DFT results

formula & symmetry & functional & remark & formation energy referenced to the P4mm phases of Pb$_{2}$ZrTiO$_{6}$ and Sr$_{2}$ZrTiO$_{6}$ [meV/atom] \\
\hline
TiZrPbSrO$_{6}$ & Pmm2, #25 & MACE-MPA-0 (machine-learned potential) & doubtful: the cell and its end members may not have kept one structure & -2.175 \\